Simulation summary

Crystal & Space group & Case & Theory & Remark & Result \\
\hline
elementary step *SiBr$_{2}$N(CH$_{3}$)$_{2}$ → *SiBrN(CH$_{3}$)$_{2}$ + *Br over Sc/Si-terminated ScSi(010) (lattice parameters ordered c < a < b) & - & - & RPBE//rev-vdW-DF2 & a reactant or product has no intact minimum; further bonds break past the saddle & activation barrier from the adsorbed reactant 0.15 eV \\
hexagonal La$_{2}$O$_{3}$ & P$\bar{3}$m1, trigonal & Cu dopant on a La site (Cu$_{\mathrm{La}}$), charge -1, spin 1/2, about Cs symmetry, nucleus: O with 1 Cu at 2.12 Å and 5 La at 2.63 to 2.94 Å, 2.12 Å from the atom with the most spin & DD-PBE0 on HSE06 geometries & - & isotropic ¹⁷O hyperfine coupling a -37.3 MHz; axial ¹⁷O hyperfine coupling b (A∥ = a + 2b) -17.6 MHz; quadrupole coupling eQVzz/h of ¹⁷O -3.58 MHz; net spin on the atom (in its Voronoi cell) 0.105 electrons \\
polar Pca2₁ phase of HfO$_{2}$ with 6.25 cat.% Y and H on 3.12% of anion sites & - & stress-free, one quasi-random Hf30Y2O62H2 cell & DFT (LDA) & not checked against measurements & mean optical permittivity 5.13 \\
Si-Si bond oxidation of SiH$_{3}$-SiH$_{3}$ (silicon cluster model) by HO$_{2}$⁻ in aqueous solution & - & 2 further explicit waters, etchant at 1 mol/L, multistep oxidation & ωB97M-V/SMD//B3LYP-D4 & this method missed its lab check & Gibbs energy of the reactant complex relative to the separated reactants (25 °C) 28.8 kJ/mol; Gibbs energy of the first transition state relative to the separated reactants (Si-O forms, 25 °C) 29.7 kJ/mol; Gibbs energy of the intermediate relative to the separated reactants (with the bond whole, 25 °C) 27.1 kJ/mol; Gibbs energy of the second transition state relative to the separated reactants (Si-O forms, Si-Si breaks and O-O breaks, 25 °C) 57.2 kJ/mol; Gibbs energy of the product complex relative to the separated reactants (25 °C) -496.4 kJ/mol \\
zinc blende ZnTe & - & zinc divacancy (V$_{\mathrm{Zn}}$–V$_{\mathrm{Zn}}$), in its lowest form at each charge & DFT (r2SCAN) & the pair may not be bound; not checked against measurements & relaxation volume (charge -3, Fermi level at the valence band top) -28.9 Å³; relaxation volume (charge -3, Fermi level at the conduction band bottom) -77.5 Å³; slope of the formation energy with tensile biaxial strain in the (001) plane (charge -3, Fermi level at the valence band top, minimum over orientations) 72 meV/%; slope of the formation energy with tensile biaxial strain in the (001) plane (charge -3, Fermi level at the valence band top, maximum over orientations) 102 meV/%; slope of the formation energy with tensile strain under uniaxial stress along [110] (charge -3, Fermi level at the valence band top, minimum over orientations) 27 meV/%; slope of the formation energy with tensile strain under uniaxial stress along [110] (charge -3, Fermi level at the valence band top, maximum over orientations) 75 meV/% \\
OH⁻-induced splitting of SiF$_{3}$-OSiH$_{3}$ (SiO$_{2}$ model cluster) at its Si–O bond under aqueous conditions & - & 2 further explicit waters, etchant at 1 mol/L, associative path & r2SCAN-D4/SMD//B3LYP-D4 & this method missed its lab check; the change with temperature is unreliable & log10 of the Eyring rate per bond in s⁻¹ (80 °C, 1 mol/L of etchant) 3.7 \\
gaseous CHFBrI & - & name: bromofluoroiodomethane & binary-encounter-Bethe (BEB) theory on G0W0 levels//ωB97X-D3(BJ) & not checked against measurements & total electron-impact ionization cross section at 12 eV 0.836 Å²; total electron-impact ionization cross section at 15 eV 2.75 Å²; total electron-impact ionization cross section at 20 eV 5.56 Å²; total electron-impact ionization cross section at 30 eV 9.29 Å²; total electron-impact ionization cross section at 50 eV 12.0 Å²; total electron-impact ionization cross section at 70 eV 12.4 Å² \\
(2×1) reconstruction of clean Si(001) & - & band of the symmetric C-H stretch of CH3 bonded to Ge (one mode per cell) at the reacting site after the step GeH3CH3(g) → GeH2CH3* + H* (at the two atoms of one dimer (bare Si and bare Si)), 2.4 nm² cell & DFT-PBEsol & not checked against measurements; the product may have lower forms & infrared intensity (per cell, field normal to the surface) 0.0 km/mol \\
α-quartz SiO$_{2}$(10$\bar{1}$0) with 7.6 vicinal silanols per nm² & - & etch step (*O)2SiF2 + HF(g) + H2O(g) → (*O)SiF3 + *OH + H2O(g) (HF breaking the Si-O back bond, with H2O as the proton's relay; once the site has reacted with 1 HF), 1.31 nm² cell & rev-vdW-DF2//r2SCAN+rVV10 & not checked against measurements; a better way to the gas may need less & desorption energy of the gaseous product -0.06 eV \\
a free-standing (101) film of 8 cation layers cut from polar orthorhombic (Pca21) Hf0.5Zr0.5O2 & - & polar axis c, Hf and Zr in alternate planes, with 1 × (O²⁻ added on the positive face and O²⁻ taken off on the negative face) per 37 Å² cell & HSE06 on r2SCAN+rVV10 geometries & not checked against measurements; the bare film is only metastable; it may have no barrier to the lower form; only metastable & change in ionisation energy from the bare film (from the bulk band edge, mean of both faces) -0.39 eV \\
amorphous In-Ga-Zn-O (In:Ga:Zn = 1:1:2) & - & O atom (bonded to 2 Ga and 1 Zn; 3.02 Å from the defect) at an O vacancy holding one H (charge +1; as H on metal; the missing O was bonded to 2 Ga and 1 Zn; nearest metals Ga at 1.8 Å, Zn at 2.2 Å, Ga at 2.9 Å, Zn at 3.1 Å and Zn at 3.2 Å) & DFT (r2SCAN) & not checked against measurements; a learned potential made the glass; includes a lasting rearrangement of the glass; without the cell's charged background, about 0.2 eV higher per unit of positive charge; with the core hole its sign may differ & initial-state O 1s binding-energy shift (relative to its element's mean in the defect-free film) 0.17 eV; initial-state O 1s binding-energy shift (relative to the same atom without the defect) -0.04 eV \\
diffusion of the interstitial B along the coincidence interface of NiAl(110) with O-terminated α-quartz SiO2(0001) & - & matched at 15:8 surface cells, rotated by 30°, SiO2 strained by 2.9% and 0.8% & DFT (r2SCAN) & this method missed its lab check; an idealized interface; a path might leave an antisite behind; some host atoms leave their sites in the lowest form & migration barrier (along [001]) 1.75 eV; migration barrier (along [1-10]) 1.79 eV; migration barrier in the easiest direction minus the bulk's 1.49 eV; migration barrier in the easiest direction minus the bulk's, plus the segregation energy -1.96 eV \\
ZrCp(NMe2)3 adsorbed on bare GaAs(110) & - & coverage 0.74 per nm², intact & ωB97M-V//r2SCAN+rVV10 & the same calculation in r2SCAN+rVV10 missed its lab check & adsorption energy (negative if bound) -1.75 eV \\
tetragonal P42/nmc Hf$_{0.5}$Zr$_{0.5}$O$_{2}$ with N occupying 3.12% of anion sites and compensating V_O on 1.56% of O sites & - & clamped to the polar phase's (111) plane at -2% biaxial strain, in its own lowest orientation, one quasi-random Hf16Zr16O61N2 cell & DFT (LDA) & not checked against measurements & shortest edge of the pseudocubic cell 5.019 Å; middle edge of the pseudocubic cell 5.029 Å; longest edge of the pseudocubic cell 5.076 Å \\
TaHCp2(NH) adsorbed on N-terminated ε-TaN(10-11) & - & - & rev-vdW-DF2 & - & Ta-H bond length within the adsorbate 2.09 Å \\
O-doped 4H-SiC (P6₃mc, 1.56% of Si sites substituted, 7.6×10²⁰ cm⁻³) & - & periodic array of neutral dopants, site beside 4 C (hexagonal), at the undoped r2SCAN lattice, site symmetry m, no spin-orbit coupling & DFT (r2SCAN) & not checked against measurements; another form is close in energy, and other methods may prefer it & share of the conduction band edge on O 0.5 %; spin splitting of the conduction band edge (minority minus majority) 0.011 eV \\
H-saturated Ge(100)-2×1 (two H per dimer, one on each Ge) & - & band of the N-C stretch of CH3 bonded to N (mixed with the C-C stretch of CH3 bonded to C; the lower in wavenumber of 2 such; 3 modes per cell) at the reacting site after the step Ge-H* + Hf(NEtMe)4 → Ge-Hf(NEtMe)3* + HNEtMe, 1.3 nm² cell & r2SCAN+rVV10 & the product may have lower forms & harmonic wavenumber of the band's lowest mode 992 cm-1; harmonic wavenumber of the band's highest mode 1031 cm-1; harmonic wavenumber (as seen by a field normal to the surface) 994 cm-1; harmonic wavenumber (as seen by a field parallel to the surface) 1019 cm-1 \\
an O vacancy near the interface of Hf0.5Zr0.5O2/SiO2 on Si(001) & - & 1.1 Å into the amorphous Hf0.5Zr0.5O2 from interface 2, the first interface of SiO2 with Hf0.5Zr0.5O2, at a site bonded to 1 Hf + 2 Zr & TASK & one site in one model; not converged with the cell's size; a lower structure may be missing; the same calculation in HSE06 missed its lab check & transition level above valence band of Si (+2/0) 0.82 eV \\
diffusive transport of gallium along the Σ3[1$\bar{1}$0](111) symmetric tilt GB in copper (fcc) & - & - & DFT (r2SCAN) & this method missed its lab check & activation energy including any defect formation (along [1-10]) 1.85 eV; activation energy including any defect formation (along [11-2]) 1.85 eV; activation energy in the easiest direction minus the bulk's -0.02 eV; activation energy in the easiest direction minus the bulk's, plus the segregation energy -0.02 eV \\
bilayer of GaSe-type GaInS2 (S-Ga-In-S from the bottom) with its upper layer shifted 7/12 of the cell's long diagonal from AbbA AccA stacking & - & sites lettered from the bottom, anions in capitals, AbbA BaaB is at 1/3 & r2SCAN+rVV10 & not checked against measurements & energy relative to AbbA BaaB stacking 11.96 meV per unit cell; interlayer spacing between the facing atomic planes 3.164 Å; electrostatic potential step (vacuum above minus below) -787.8 mV \\
amorphous In-Zn mixed oxide with a molar In-to-Zn ratio of 1:2 & - & Zn atom (bonded to 4 O at 1.97 to 2.08 Å), defect-free, quenched sample 4 & r2SCAN with semicore states & such values missed their lab check; a learned potential made the glass & quadrupole coupling C_Q of ⁶⁷Zn -20.0 MHz \\
GaN (P63mc) with Pb on 6.25% of the Ga sites (2.7×10²¹ cm⁻³) & - & periodic array of neutral dopants, at the undoped r2SCAN lattice, no spin-orbit coupling & TASK on r2SCAN geometries & not checked against measurements; its carriers are neither clearly free nor bound & shift of the valence band edge on doping (aligned at the host's cores) 0.024 eV; spectral weight kept by the valence band edge 86 %; share of the valence band edge on Pb 2.6 %; spin splitting of the valence band edge (minority minus majority) 0.095 eV \\
the aqueous cleavage of the Si-F bond of Si(OH)3-F by water & - & no further explicit waters, etchant at 1 mol/L, associative path & ωB97M-V/SMD//B3LYP-D4 & this method missed its lab check & electronic energy of the reactant complex relative to the separated reactants -22.2 kJ/mol; electronic energy of the first transition state relative to the separated reactants (Si-O forms) 6.2 kJ/mol; electronic energy of the intermediate relative to the separated reactants (adduct) -6.0 kJ/mol; electronic energy of the second transition state relative to the separated reactants (Si-F breaks and H transfer) 91.9 kJ/mol; electronic energy of the product complex relative to the separated reactants 12.4 kJ/mol \\
bare Ta(110) & - & reaction Me* + H* → CH4 (ligand's removal by adsorbed hydrogen; following CH4 → Me* + H*), 1.23 nm² cell & transition-state theory on rev-vdW-DF2//r2SCAN+rVV10 & not checked against measurements & log10 of the rate constant of crossing the barrier in s⁻¹ (100 °C) -12.0; log10 of the rate constant of crossing the barrier in s⁻¹ (200 °C) -6.4; log10 of the rate constant of crossing the barrier in s⁻¹ (300 °C) -2.8; log10 of the rate constant of crossing the barrier in s⁻¹ (400 °C) -0.2 \\